V_Si near the interface of 4H-SiC with SiO2 on both polar c-plane faces, SiO2 on carbon-face (000-1) 4H-SiC, site in the SiC 3.8 Å away from interface 2, with 4 nearest-neighbour C
functional: HSE06
remark: one site in one model; shallow levels aren't counted; the defect moves or rebonds away from this site
thermodynamically stable charge state with E_F at the 4H-SiC valence band maximum: 2 e
equilibrium defect charge with E_F aligned to the bottom of the conduction band of 4H-SiC: -3 e